compound & space group & system & functional & remark & result \\
\hline
orthorhombic SrCuO$_{2}$ & - & (100) surface plane, 3.6 Å thick & DFT-PBEsol & - & D(E) averaged from about 0.2 eV below to about 0.2 eV above E$_{F}$ 0.233 states/eV per atom \\
MnFeCoNi & I$\bar{4}$m2 & (100) surface plane, 5.2 Å thick & DFT-HSE06 & - & D(E) averaged from about 0.2 eV below to about 0.2 eV above E$_{F}$ 0.189 states/eV per atom; spin polarisation in the vicinity of the Fermi level 31.39 %; largest on-site spin moment 4.210 μB \\
La2Pt2In & P4/mbm & - & DFT-PBEsol & doubtful & D(E) averaged from about 0.2 eV below to about 0.2 eV above E$_{F}$ 0.560 states/eV per atom \\
NpAs & Fm$\bar{3}$m & (001) surface plane, 14.3 Å thick & DFT-PBEsol & - & D(E) averaged from about 0.2 eV below to about 0.2 eV above E$_{F}$ 3.696 states/eV per atom; spin polarisation in the vicinity of the Fermi level 94.03 %; largest on-site spin moment 3.403 μB \\
TiTaNi$_{2}$Si$_{2}$ & Amm2 & (010) surface plane, 7.9 Å thick & MVS & - & D(E) averaged from about 0.2 eV below to about 0.2 eV above E$_{F}$ 0.638 states/eV per atom \\
CoCu$_{3}$Al$_{5}$ & I$\bar{4}$m2 & (100) surface plane, 6.0 Å thick & DFT-HSE06 & - & D(E) averaged from about 0.2 eV below to about 0.2 eV above E$_{F}$ 0.241 states/eV per atom; spin polarisation in the vicinity of the Fermi level 7.10 %; largest on-site spin moment 1.492 μB \\
Ba2Pt4InSn & P-3m1 & (10-10) surface, 4.0 Å film & DFT-HSE06 & - & D(E) averaged from about 0.2 eV below to about 0.2 eV above E$_{F}$ 0.464 states/eV per atom \\
Mn$_{4}$Al$_{3}$ & - & film, in (001) orientation,, thickness ≈ 10 Å, indexed as {100} in the underlying cubic cell & DFT-r2SCAN & - & D(E) averaged from about 0.2 eV below to about 0.2 eV above E$_{F}$ 0.932 states/eV per atom \\
Zr$_{2}$TaC$_{2}$N & P3m1 & (11$\bar{2}$0) surface plane, 4.8 Å thick & DFT-r2SCAN & - & D(E) averaged from about 0.2 eV below to about 0.2 eV above E$_{F}$ 0.360 states/eV per atom \\
Y$_{3}$AsS$_{2}$ & Immm & - & r²SCAN+rVV10 & - & D(E) averaged from about 0.2 eV below to about 0.2 eV above E$_{F}$ 0.360 states/eV per atom \\
B2 GdAl & - & - & rMS-RPBEl & - & D(E) averaged from about 0.2 eV below to about 0.2 eV above E$_{F}$ 0.364 states/eV per atom; average v$_{F}$ 4.947 10⁵ m/s; spin polarisation in the vicinity of the Fermi level -2.58 %; largest on-site spin moment 6.909 μB \\
AuCu3Al2 & I41/amd & (001) surface, 11.5 Å film & DFT-PBEsol & doubtful & D(E) averaged from about 0.2 eV below to about 0.2 eV above E$_{F}$ 0.390 states/eV per atom \\
CoNiZnGe & F-43m & (110) surface, 8.1 Å film & HSE12s & - & D(E) averaged from about 0.2 eV below to about 0.2 eV above E$_{F}$ 0.268 states/eV per atom; spin polarisation in the vicinity of the Fermi level 7.60 %; largest on-site spin moment 1.979 μB \\
MgTiAu$_{4}$ & P4/mmm & (101) surface plane, 12.7 Å thick & HSE12 & - & D(E) averaged from about 0.2 eV below to about 0.2 eV above E$_{F}$ 0.400 states/eV per atom \\
ZrTi2Fe3 & P4/mmm & - & DFT-r2SCAN & - & D(E) averaged from about 0.2 eV below to about 0.2 eV above E$_{F}$ 0.243 states/eV per atom; Hill-averaged shear modulus G$_{H}$ 95.75 GPa; VRH Young's modulus 245.6 GPa; C$_{11}$ 368.0 GPa; C$_{12}$ 87.27 GPa; C$_{13}$ 103.0 GPa \\
Ni$_{8}$Sb & I4/mmm & (100) surface plane, 11.3 Å thick & vdW-DF-C09 & - & D(E) averaged from about 0.2 eV below to about 0.2 eV above E$_{F}$ 1.593 states/eV per atom; spin polarisation in the vicinity of the Fermi level -55.41 %; largest on-site spin moment 0.563 μB \\
Ta$_{2}$VC$_{2}$ & R$\bar{3}$m & (11$\bar{2}$0) surface plane, 7.7 Å thick & r²SCAN+SOC & - & D(E) averaged from about 0.2 eV below to about 0.2 eV above E$_{F}$ 0.616 states/eV per atom \\
VSnS$_{2}$Se$_{2}$ & Pm & freestanding sheet, 2 monolayers & r²SCAN+D3(BJ) & - & D(E) averaged from about 0.2 eV below to about 0.2 eV above E$_{F}$ 0.345 states/eV per atom; largest on-site spin moment 1.320 μB \\
Ca3RhGa3Ge2 & P-62m & - & DFT-r2SCAN & - & D(E) averaged from about 0.2 eV below to about 0.2 eV above E$_{F}$ 0.562 states/eV per atom \\
ZrNbNiSi$_{2}$ & C2/m & (100) surface plane, 8.7 Å thick & DFT-PBEsol & - & D(E) averaged from about 0.2 eV below to about 0.2 eV above E$_{F}$ 0.739 states/eV per atom \\
Pd$_{5}$NiGeSi$_{2}$ & Amm2 & (010) surface plane, 5.6 Å thick & DFT-r2SCAN & - & D(E) averaged from about 0.2 eV below to about 0.2 eV above E$_{F}$ 0.314 states/eV per atom \\
TaNb$_{2}$Mo$_{5}$ & I4/mmm & (100) surface plane, 4.5 Å thick & DFT-r2SCAN & doubtful & D(E) averaged from about 0.2 eV below to about 0.2 eV above E$_{F}$ 1.290 states/eV per atom \\
Ti2SnN & R3m & - & MS-B86bl & - & D(E) averaged from about 0.2 eV below to about 0.2 eV above E$_{F}$ 0.577 states/eV per atom; average v$_{F}$ 3.882 10⁵ m/s \\
Rh2Pt & I4/mmm & (110) surface, 9.5 Å film & v2-sregTM & - & D(E) averaged from about 0.2 eV below to about 0.2 eV above E$_{F}$ 1.769 states/eV per atom \\
Au$_{3}$Cu$_{7}$ & C2/m & (100) surface plane, 13.3 Å thick & DFT-HSE06 & doubtful & D(E) averaged from about 0.2 eV below to about 0.2 eV above E$_{F}$ 0.197 states/eV per atom \\
L10 PdCd & - & - & DFT (LDA) & - & D(E) averaged from about 0.2 eV below to about 0.2 eV above E$_{F}$ 0.271 states/eV per atom; average v$_{F}$ 10.30 10⁵ m/s \\
Mg3Pt2PdGa3 & P-62m & (10-10) surface, 6.0 Å film & DFT-r2SCAN & doubtful & D(E) averaged from about 0.2 eV below to about 0.2 eV above E$_{F}$ 0.533 states/eV per atom \\
VRu & - & film, in (110) orientation,, roughly 13 Å in thickness, outermost Ru sites occupied by Cu & DFT-PBEsol & doubtful & D(E) averaged from about 0.2 eV below to about 0.2 eV above E$_{F}$ 1.319 states/eV per atom \\
CaPtGe & P$\bar{6}$2m & (10$\bar{1}$0) surface plane, 6.1 Å thick & DFT-PBEsol & - & D(E) averaged from about 0.2 eV below to about 0.2 eV above E$_{F}$ 0.459 states/eV per atom \\
La4AgAl & P4/mmm & - & r²SCAN+SOC & - & D(E) averaged from about 0.2 eV below to about 0.2 eV above E$_{F}$ 1.127 states/eV per atom \\
Sc$_{2}$ZrAl$_{5}$ & I4/mmm & (100) surface plane, 6.1 Å thick & mBEEF & - & D(E) averaged from about 0.2 eV below to about 0.2 eV above E$_{F}$ 0.641 states/eV per atom \\
V2Ru & Cmcm & (010) surface, 12.6 Å film & MS-B86bl & - & D(E) averaged from about 0.2 eV below to about 0.2 eV above E$_{F}$ 0.837 states/eV per atom \\